First-principles data

rev-vdW-DF2 predicts that CH3CH(CH3)O on the Si/Ti-terminated C54 TiSi2(131) surface (a < b < c setting) has a shortest O-Ti distance (adsorbate O, surface Ti) of 1.78 Å, a C–C bond distance in the adsorbate of 1.52 Å and an adsorbate C–O bond length of 1.42 Å.